{"compound": "amorphous phase of As2Se3", "system": "reaction As-Se + H2O → As-OH + H-Se of one molecule with one As-Se bond, one 2.4 Å bond screened for low saddle-point and product energies, nearest neighbours 3 Se for the attacked As and 2 As for the leaving Se, whose bond angle is 86°", "method": "PBE0-D3(BJ) on r²SCAN+rVV10 geometries", "remark": "a learned potential made the glass", "calculated band gap E_g at Γ of the pristine host (no molecule present) [eV]": 2.62, "calculated E_g (supercell, Γ, pre-reaction complex) [eV]": 2.47}
{"compound": "amorphous HfSiO4", "system": "reaction Si-O + H2O → Si-OH + H-O of one molecule with one Si-O bond, at one 1.62 Å bond picked as typical, with the attacked Si bonded to 4 O, and the leaving O to 2 Si at an angle of 133° to the bond", "method": "PBE0-D3(BJ) on r²SCAN+rVV10 geometries", "remark": "a learned potential made the glass", "calculated band gap E_g at Γ of the pristine host (no molecule present) [eV]": 6.57, "calculated E_g (supercell, Γ, pre-reaction complex) [eV]": 6.04, "calculated HOMO–LUMO gap of the transition-state cell at Γ [eV]": 6.41, "calculated Γ-point electronic gap of the cell in the reaction's final state [eV]": 6.55}
{"compound": "amorphous silicon nitride with excess silicon and 13 at.% incorporated H (SiN:H, simulated as Si52N56H16)", "system": "reaction Si-Si + H2O → Si-OH + H-Si of one molecule with one Si-Si bond, for a typical Si–Si bond of 2.34 Å, with 3 N and 1 Si neighbors on the attacked atom and 2 N and 2 Si on the leaving atom, whose other bonds make angles of 98°, 118° and 121° with this bond", "method": "PBE0-D3(BJ) on r²SCAN+rVV10 geometries", "remark": "the glass is a bond-switching model; leaves out any barrier to the bond's final parting", "calculated HOMO–LUMO gap of the transition-state cell at Γ [eV]": 3.96}
{"compound": "amorphous phase of AlN", "system": "reaction Al-N + H2 → Al-H + H-N of one molecule with one Al-N bond, at one 2.04 Å bond chosen for a low-lying TS, where the attacked Al has 4 N neighbors and the leaving N has 4 Al, at 87°, 114° and 116° to the bond", "method": "r²SCAN+rVV10", "remark": "a learned potential made the glass", "calculated band gap E_g at Γ of the pristine host (no molecule present) [eV]": 2.69, "calculated E_g (supercell, Γ, pre-reaction complex) [eV]": 2.80, "calculated HOMO–LUMO gap of the transition-state cell at Γ [eV]": 2.83, "calculated Γ-point electronic gap of the cell in the reaction's final state [eV]": 2.88}
{"compound": "amorphous Al2SiO5", "system": "reaction Si-O + H2O → Si-OH + H-O of one molecule with one Si-O bond, at one 1.66 Å bond picked as typical, with the attacked Si bonded to 4 O, and the leaving O to 1 Si and 2 Al at angles of 106° and 116° to the bond", "method": "PBE0-D3(BJ) on r²SCAN+rVV10 geometries", "remark": "a learned potential made the glass", "calculated band gap E_g at Γ of the pristine host (no molecule present) [eV]": 6.51, "calculated E_g (supercell, Γ, pre-reaction complex) [eV]": 6.54}
{"compound": "porous carbon-doped oxide (SiCOH) with a methyl-to-silicon ratio of 2:3 (Si27C18O45H54 supercell)", "system": "reaction Si-O + HBr → Si-Br + H-O of one molecule with one Si-O bond, attack at the Si of one SiO4 unit, 1.62 Å bond taken as typical, leaving O shared by 2 Si with a bridging angle of 141°", "method": "PBE0-D3(BJ) on r²SCAN+rVV10 geometries", "remark": "the glass is a bond-switching model", "calculated band gap E_g at Γ of the pristine host (no molecule present) [eV]": 7.77, "calculated E_g (supercell, Γ, pre-reaction complex) [eV]": 7.42, "calculated HOMO–LUMO gap of the transition-state cell at Γ [eV]": 6.84, "calculated Γ-point electronic gap of the cell in the reaction's final state [eV]": 7.37}
{"compound": "amorphous SiO_x (x = 1.5) in a supercell of composition Si44O66", "system": "reaction Si-Si + HF → Si-F + H-Si of one molecule with one Si-Si bond, at one 2.34 Å bond picked as typical, with the attacked Si bonded to 2 O and 2 Si, and the leaving Si to 4 Si at angles of 96°, 97° and 104° to the bond", "method": "r²SCAN+rVV10", "remark": "the glass is a bond-switching model", "calculated band gap E_g at Γ of the pristine host (no molecule present) [eV]": 3.39, "calculated E_g (supercell, Γ, pre-reaction complex) [eV]": 3.34, "calculated HOMO–LUMO gap of the transition-state cell at Γ [eV]": 2.60, "calculated Γ-point electronic gap of the cell in the reaction's final state [eV]": 3.40}
{"compound": "amorphous SiBCN with 8% H (modelled as Si28B24N54C8H10)", "system": "reaction Si-N + H2 → Si-H + H-N of one molecule with one Si-N bond, at one 1.97 Å bond picked for a low transition state, with the attacked Si bonded to 4 N, and the leaving N to 1 B and 3 Si at angles of 82°, 106° and 126° to the bond", "method": "PBE0-D3(BJ) on r²SCAN+rVV10 geometries", "remark": "the glass is a bond-switching model; this glass's gap and easiest reactions may be those of defects", "calculated band gap E_g at Γ of the pristine host (no molecule present) [eV]": 4.09, "calculated E_g (supercell, Γ, pre-reaction complex) [eV]": 4.08, "calculated HOMO–LUMO gap of the transition-state cell at Γ [eV]": 4.00, "calculated Γ-point electronic gap of the cell in the reaction's final state [eV]": 3.95}